First-principles data

r²SCAN run on periclase (MgO), (001) face, film 6.2 angstroms in thickness finished: electron affinity (EA) = 1.30 eV; vs observed: MgO (Fm-3m): electron affinity 0.85 eV
HSE06@PBE run on Zn3S2Se (No. 4), point defect Se_S⁰ (site 2 of 2), periodic cell with 24 atoms finished: computed width of the largest electronic gap close to E_F = 2.883 eV, computed highest occupied to lowest unoccupied eigenvalue gap = 2.883 eV
GGA-PBEsol run on L12 AlFe3, point defect V_Fe⁰, periodic cell with 32 atoms (remark: doubtful) finished: net μ_spin per cell = 51.7 μB
SevenNet-0 (machine-learned potential) run on Cd3ZnHgSeTe4 (No. 21) finished: bulk modulus = 37 GPa
GGA-PBE run on zircon (ZrSiO4), (110) face, film 7.0 angstroms in thickness (remark: doubtful: it includes the strain energy of another functional's geometry) finished: γ_surf = 1.10 J/m²
r²SCAN run on HfSnS4 (No. 74), point defect H_i⁰, 24-atom cell, μ_i = μ_i(pure element) finished: formation enthalpy = 0.26 eV
PBE+D3(BJ) run on SnGeS2Se2 (No. 6) finished: cell volume per atom = 22.4 A^3/atom
revPBE run on (11-20)-oriented GaAlN2 surface (No. 156), film 6.3 angstroms in thickness finished: ionization potential (IP) = 5.65 eV
MACE-MPA-0 (machine-learned potential) run on rock-salt YBi (Fm-3m), neutral Y interstitial, 32-atom cell, Y-rich finished: formation enthalpy = 2.90 eV
GGA-PBEsol run on (001)-oriented MoAl12 surface (No. 204), film 3.8 angstroms in thickness finished: γ_surf = 1.38 J/m²
MACE-MPA-0 (machine-learned potential) run on Ru2GeSi (P21), (001) surface, 14.5 Å film finished: γ_surf = 1.93 J/m²
GGA-PBEsol run on HfZrN2 (P4/mmm), (110) surface, 9.0 Å film finished: γ_surf = 1.69 J/m²
GGA-PBEsol run on HfZr2O6 (C2) (remark: doubtful) finished: direction-averaged hole mass m_h (harmonic mean) = 2.111 m₀
GGA-PBEsol run on (11-20)-oriented BaAgBi surface (No. 194), film 9.8 angstroms in thickness finished: electron affinity (EA) = 3.20 eV
MACE-MPA-0 (machine-learned potential) run on NbTiCN (No. 119) finished: cell volume per atom = 10.4 A^3/atom
WC run on Hf3Si3N8 (No. 146), point defect V_N⁰ (next to 3 Si), periodic cell with 28 atoms finished: net μ_spin per cell = 0.961 μB, highest spin magnetic moment among all atomic sites = 0.073 μB